Computed values

Formula & Space group & Functional & Atomic volume [A^3/atom] \\
\hline
Lu2S2Te & Immm & DFT-r2SCAN & 28 \\